{"formula": "Sc2Te3", "case": "sheet", "xc": "PBEsol", "ionization potential [eV]": 5.21}
{"formula": "GeSb2S4", "case": "sheet, biaxially strained in plane by -0.5%", "xc": "optB88-vdW", "remark": "doubtful", "ionization potential [eV]": 5.17}
{"formula": "BiGaSe2Te", "case": "sheet, with the lattice vectors of BiSbSe2Te", "xc": "PBE", "remark": "doubtful", "ionization potential [eV]": 5.94}
{"formula": "SbI3", "case": "sheet", "xc": "PW91", "ionization potential [eV]": 6.12}